DFT results

* Zn5S4Te (#156), -1% uniaxial strain along [1-100]: r2SCAN min. optical phonon freq. at Γ (imag. as negative) 23.30 cm^-1
* L10 NiFe (P4/mmm), -1.5% uniaxial strain along [100]: MACE-MPA-0 (machine-learned potential) min. optical phonon freq. at Γ (imag. as negative) 168.7 cm^-1
* antiperovskite AlLa3C: MACE-MPA-0 (machine-learned potential) min. optical phonon freq. at Γ (imag. as negative) -75.42 cm^-1
* ZnMg5O6 (#123), +1% biaxial strain in the (001) plane: PBEsol min. optical phonon freq. at Γ (imag. as negative) 122.0 cm^-1, orientation-averaged phonon thermal conductivity at room temperature 17.81 W/mK, lattice thermal conductivity κ⊥ (normal to c) at room temperature 20.68 W/mK, c-axis phonon thermal conductivity κph at room temperature 12.05 W/mK, average lattice thermal conductivity of the isotopically pure crystal at room temperature 18.52 W/mK